First-principles data

Hf2MnNi3 [R-3m] by PET-OMat-S (machine-learned potential) (remark: without LO-TO splitting) → highest phonon wavenumber at q = 0 (without LO–TO splitting) 324 cm-1
Li2NaTa3O9 [P-3m1] by GGA-PBEsol (remark: without LO-TO splitting) → highest phonon wavenumber at q = 0 (without LO–TO splitting) 997 cm-1
PbMg2ZnTe4 [Pmm2] by PET-OMat-S (machine-learned potential) (remark: without LO-TO splitting) → highest phonon wavenumber at q = 0 (without LO–TO splitting) 243 cm-1
TiIrNi2Ge2 [P4mm] by GGA-PBEsol (remark: without LO-TO splitting) → highest phonon wavenumber at q = 0 (without LO–TO splitting) 306 cm-1
La3PtPd8 [R-3m] by GGA-PBEsol (remark: without LO-TO splitting) → highest phonon wavenumber at q = 0 (without LO–TO splitting) 259 cm-1
BaCaRh2O8 [C2] by CHGNet 0.3.0 (machine-learned potential) (remark: without LO-TO splitting) → highest phonon wavenumber at q = 0 (without LO–TO splitting) 617 cm-1
CdHgMn2S4 [I-42m] by MACE-MPA-0 (machine-learned potential) (remark: without LO-TO splitting) → highest phonon wavenumber at q = 0 (without LO–TO splitting) 275 cm-1
BaSnZrTiO6 [P4mm] by SevenNet-0 (machine-learned potential) (remark: without LO-TO splitting) → highest phonon wavenumber at q = 0 (without LO–TO splitting) 800 cm-1
C12H12N2Te2 [P-1] by rVV10 (remark: without LO-TO splitting) → highest phonon wavenumber at q = 0 (without LO–TO splitting) 3115 cm-1
Pb2BO3Br [P321] by AM05 (remark: without LO-TO splitting) → highest phonon wavenumber at q = 0 (without LO–TO splitting) 1214 cm-1
TaPt3 [Fm-3m] by PBEsol+SOC (remark: without LO-TO splitting) → highest phonon wavenumber at q = 0 (without LO–TO splitting) 158 cm-1
rorisite (CaFCl), +1.2% biaxial strain in the (001) plane by HSE (remark: without LO-TO splitting) → highest phonon wavenumber at q = 0 (without LO–TO splitting) 334 cm-1